When GeS3 (amorphous) is measured, the density is 2.5 g/cm³. r2SCAN+rVV10 gives GeS3 (space group P21/c) a calculated density of 2.67 g/cm3, a ΔE vs. competing phases of 62 meV per atom and a cohesive energy per atom of 3.56 eV atom⁻¹. r2SCAN+rVV10 predicts that Cu4AlP2 (space group Amm2) has a volume per atom of 15 Å3/atom.